First-principles data

| formula | case | functional | remark | result |
|---|---|---|---|---|
| C6H6 on the (110) surface of tungsten | - | r²SCAN+rVV10//rev-vdW-DF2 | the same calculation in rev-vdW-DF2 missed its lab check | adsorbate binding energy (negative = attractive) -2.95 eV; formation energy referenced to gas-phase CH4 and H2 4.32 eV |
| clean TiN(100) | reaction [C5H7O2]* + Ru(EtCp)2 → EtCp* + [C5H7O2]Ru(EtCp)* (Ru(EtCp)2 = bis(ethylcyclopentadienyl)ruthenium) at a full inhibitor layer of acetylacetone (enol) (bound by Hacac → C5H7O2* + ½ H2; 3.4 per nm²), less one molecule per cell,, 1.78 nm² cell, gas at 10 Pa | transition-state theory on r²SCAN+rVV10 | not checked against measurements; a structure isn't fully relaxed; from a constrained structure, not a true saddle; its electronic state is in doubt; with estimated vibrations | log10 of the first-order pre-exponential factor for reaction of the adsorbed species in s⁻¹ at 250 °C 13.5; log10[k(250 °C)/s⁻¹] for the adsorbed precursor state reacting -30.3 |
| In-Ga-Zn oxide (amorphous, 1:1:2 metal atomic ratio) | H atom (neighbours Zn at 1.67 Å (which has 3 O), In at 1.81 Å (4 O); nearest O at 2.27 and 2.60 Å) at an O vacancy holding two H (charge +1; as two H on metals; the missing O was bonded to 1 In and 3 Zn; nearest metals Zn at 1.8 Å, Zn at 2.1 Å, In at 2.1 Å, Zn at 2.6 Å and Zn at 3.5 Å) | HSE06 on r²SCAN geometries | a learned potential made the glass; this form is never the stable one in HSE06 | site-projected s spin magnetisation (PAW sphere) 0.095 electrons |
| aqueous cleavage of the Si-H bond of Si(OSiH3)3-H (a cluster model of silicon's native oxide) by water | 3 further explicit waters, in pure water, associative path | r²SCAN-D4/SMD//B3LYP-D4 | this method missed its lab check; the change with temperature is unreliable | log10 of the Eyring rate constant per bond (s⁻¹) in pure water at 80 °C -1.6; log10 of the Eyring rate constant per bond (s⁻¹) in pure water at 160 °C -0.6 |
| CH4(a) → CH3(a) + H(a) on the Si-terminated (10-12) face of NbSi2 | - | rev-vdW-DF2 | not checked against measurements | surface reaction energy ΔE, each adsorbate in its own cell -0.41 eV |
| Ga-Zn-O in the amorphous phase (Ga:Zn at. ratio 1:1) | Zn atom (bonded to 4 O at 1.88 to 2.10 Å), defect-free, quenched sample 1 | r2SCAN meta-GGA | such values missed their lab check; a learned potential made the glass | C_Q (e²qQ/h) of ⁶⁷Zn -23.8 MHz; ηQ 0.80 |
| gaseous MgCp(SH) | name: (cyclopentadienyl)(sulfanyl)magnesium | binary-encounter-Bethe (BEB) theory on Hartree-Fock orbitals with an ωB97M-V threshold | not checked against measurements | maximum total electron-impact ionization cross section 17.3 Å²; electron energy E_max at peak ionization cross section 66 eV |
| alpha-PbO2-type polymorph of TiO2 with 1 aluminum and 1 antimony co-substituted for titanium in every 16 formula units | lowest arrangement found, stress-free, space group P1 | r²SCAN+rVV10 | not checked against measurements; the α-PbO2-type cell's phonons weren't tested | ⟨Ti–X⟩ bond length 1.940 Å; Ti effective coordination number 5.5; ⟨Sb–X⟩ bond length 1.979 Å; Sb effective coordination number 6; ⟨Al–X⟩ bond length 1.920 Å; Al effective coordination number 5.9 |
| the gas-phase dissociative ionization e⁻ + Si2H5Cl → Si2H5⁺ + Cl + 2 e⁻ | parent molecule: chlorodisilane | PBE0-D3(BJ)//ωB97X-D3(BJ) | not checked against measurements | thermochemical threshold Eth(0 K) 12.16 eV |
| amorphous SiO2 surface with 4.1 OH groups per nm² | band of the O-H stretch of OH bonded to Si (2 modes per cell) at the reacting site before the step O-H* + Si2Cl6 → O-Si(SiCl3)Cl2* + HCl (SiCl3 = trichlorosilyl), 1.5 nm² cell | r²SCAN+rVV10 | not checked against measurements; one small patch, and a learned potential made the glass | infrared band strength per cell for out-of-plane polarisation 65 km/mol |
| reaction SiI2CH3* → CH3* + SiI2* on Si-terminated PtSi(011) (axes b < a < c) | - | rev-vdW-DF2 | not checked against measurements | surface reaction energy ΔE, each adsorbate in its own cell -0.33 eV |
| gas-phase reaction SnCl3(NEt2) → SnCl3 + NEt2 | - | r²SCAN-D4//PBE0-D3(BJ) | not checked against measurements | BDE_298 216.3 kJ/mol |